Zr2BAs [Cmcm, orthorhombic] was studied in AM05 (remark: doubtful: it includes the strain energy of another functional's geometry), where its energy of formation equals -0.83 eV per atom.
Sr2AgAuO4 [C2/m, monoclinic] was studied in RPA@r²SCAN, where its energy of formation equals -1.68 eV per atom.
Within r²SCAN, Hf2RuNiBi2 [I-42d, tetragonal] is found to have an energy of formation of -0.43 eV per atom.
Ru2RhAl3 [P4/mmm, tetragonal] was studied in AM05, where its energy of formation equals -0.79 eV per atom.
Within PBEsol, Mg4GaIn5 [P4/mmm, tetragonal] is found to have an energy of formation of -0.09 eV per atom.
In3Al2P5 [P4/mmm, tetragonal] was studied in HSE06 (remark: doubtful: it includes the strain energy of another functional's geometry), where its energy of formation equals 0.07 eV per atom.
Within SevenNet-0 (machine-learned potential), In4SiO8 [C2/m] is found to have an energy of formation of -1.70 eV per atom.
Mo3Si5C8 [P3m1, trigonal] was studied in mBEEF, where its energy of formation equals 0.15 eV per atom.
Within MACE-MPA-0+D3(BJ) (machine-learned potential), P2Se3 [P-3m1, trigonal] is found to have an energy of formation of 0.05 eV per atom.
HfRuRhIn [P-43m, cubic] was studied in MACE-MPA-0 (machine-learned potential), where its energy of formation equals -0.66 eV per atom.
Ag7Pb [Fm-3m, cubic] was studied in r²SCAN+rVV10, where its energy of formation equals 0.06 eV per atom.
V2Pt6B [Fm-3m, cubic] was studied in LDA (remark: doubtful: it includes the strain energy of another functional's geometry), where its energy of formation equals -0.27 eV per atom.
Within HSE06, NaAlSiSe4 [I-4, tetragonal] is found to have an energy of formation of -0.90 eV per atom.
Within vdW-DF3-opt1, BeZn3Te4 [I-42m, tetragonal] is found to have an energy of formation of -0.42 eV per atom.
Within r²SCAN, Al5GaNP3As2 [Pm] is found to have an energy of formation of -0.62 eV per atom.
Within PET-OMat-S (machine-learned potential), Ag12Ga3Sn [P4/mmm, tetragonal] is found to have an energy of formation of -0.01 eV per atom.